Calculated properties

At the optB88-vdW level, neutral antisite aluminum on the platinum sublattice (AlPt) in Al4Ni3Pt (I4/mmm) (simulation box of 32 atoms) shows an average DOS within approximately ±0.4 eV of the Fermi level of 0.383 states/eV per atom. At the DFT (PBEsol) level, the (101) surface of ZrTiSn (P4/nmm) (10.6 Å film) shows an E_surf of 2.19 J/m2. At the DFT (r2SCAN) level, CuHf6Te2 (P-62m) shows a cell length a of 7.546 Å, a lattice parameter c of 3.767 Å, a mass density of 12.42 g/cm3, an average nearest-neighbour interatomic distance of 2.801 Å and a minimum distance between any two atoms of 2.606 Å. When W (bcc, Im-3m) is measured, the work function is 4.5 eV (single crystal, (311) face, probe-hole field emission microscopy). According to r2SCAN+SOC, the (311) surface of W (Pm-3n) (3.6 Å film) has a work function φ of 4.66 eV. At the DFT (r2SCAN) level, Cu2FeGe3 (Cmmm) shows an average volume per atom of 15.1 Å³ per atom. According to r2SCAN+rVV10, O3VZn (P-1) (remark: doubtful) has a mh* (harmonic average over directions) of 5.468 mₑ. According to DFT (r2SCAN), a neutral vacant titanium site (VTi) in K2N4TiW (I-4) (simulation box of 40 atoms) has an average outward breathing displacement of the defect's nearest neighbours of 0.207 Å and a maximum atomic displacement in the host lattice of 0.519 Å. Experimentally, BeH2 (amorphous) has a density of 0.65 g/cm³ (298 K). According to hybrid DFT (HSE06), BeH2 (I-42d) has a cell length a of 4.010 Å, a lattice parameter c of 6.046 Å, a mass density of 0.754 g/cm3, an average nearest-neighbour interatomic distance of 1.425 Å and a minimum distance between any two atoms of 1.425 Å. At the DFT (r2SCAN) level, a substitutional chromium impurity at the aluminum site (CrAl) (6-fold site) in θ-Al2O3 (C2/m) (1-in-12 replacement) shows a substitution energy E_sub of 2.29 eV. According to hybrid DFT (HSE06), the (010) surface plane of GaO4Ta (Pbcn) (5.8 Å slab) has an average nearest-neighbour interatomic distance of 1.857 Å, a height difference between the highest and lowest nuclei in the film of 4.450 Å and a minimum distance between any two atoms of 1.838 Å. According to hybrid DFT (HSE06), the (001) surface of RuBiO4 (P21/c) (3.7 Å film) (remark: doubtful) has an average DOS within approximately ±0.2 eV of the Fermi level of 0.144 states/eV per atom. According to DFT (r2SCAN), ordered W0.5Mo0.5 (R3) has a cell length a of 7.130 Å and a lattice parameter c of 8.729 Å.